Computed values

Compound & Space group & Case & Method & Electron band mass [m_0] \\
\hline
monoclinic TiMoN2O2 & C2/m, No. 12 & +1% biaxial strain in (010), no Poisson relaxation & PBE & 0.97 \\